Compound & System & Functional & Remark & Result \\
\hline
bare Ru(0001) & reaction RuO4 → RuO3* + O* at a full inhibitor layer of hexafluoroacetylacetone (enol) (bound by Hhfac → C5HO2F6* + ½ H2; 2.5 per nm²), 1.57 nm² cell, gas at 10 Pa & transition-state theory on optB88-vdW//r2SCAN+rVV10 & not checked against measurements; from a constrained structure, not a true saddle; its electronic state is in doubt; the rate leaves out the wait in a deeper state, so may be far too fast; the top may be a constrained point on the way into the layer; with estimated vibrations & Arrhenius activation energy referenced to the adsorbed state at 250 °C 0.58 eV; log10 of the rate constant from the adsorbed state in s⁻¹ at 250 °C 6.5; log10 of the reaction probability per surface collision at 250 °C -6.4 \\
amorphous Al2O3 surface bearing 7.2 OH groups per nm² & reaction Mo(CO)6 → Mo(CO)5* + CO at a full inhibitor layer of butylamine (bound by BuNH2 + OH* → C4H10N* + H2O; 3.6 per nm²), less one molecule per cell,, in-plane cell area 1.11 nm², pressure of the gas 10 Pa & transition-state theory on ωB97M-V//r2SCAN+rVV10 & not checked against measurements; an unconfirmed saddle; one patch of a glass that a learned potential made; the slab has a lower form; with estimated vibrations & Arrhenius activation energy referenced to the adsorbed state at 250 °C 1.08 eV; log10 of the rate constant from the adsorbed state in s⁻¹ at 250 °C 2.0; common logarithm of the rate coefficient for the reverse process (per second) at 250 °C 11.4; log10 of the reaction probability per surface collision at 250 °C -8.4 \\